Computed values

Formula & Case & Functional & Remark & Initial-state chemical shift of the O 1s binding energy from its mean in the defect-free film [eV] & O 1s binding energy shift in the initial-state approximation, relative to the same atom without the defect [eV] \\
\hline
underdense amorphous InGaZnO4 of density 4.75 g/cm³ & O atom (bonded to 1 In, 1 Ga and 1 Zn; 3.21 Å from the defect) at interstitial H (charge -1; as a hydroxyl; nearest metals Zn at 2.6 Å, In at 2.7 Å, Ga at 2.7 Å, Zn at 2.8 Å and Ga at 2.9 Å) & DFT (r2SCAN) & not checked against measurements; a learned potential made the glass; metals trap two of the electrons, and in HSE06 such forms are almost never as stable as charge +1; includes a lasting rearrangement of the glass; without the cell's charged background, about 0.2 eV higher per unit of positive charge; with the core hole its sign may differ & -0.62 & -0.77 \\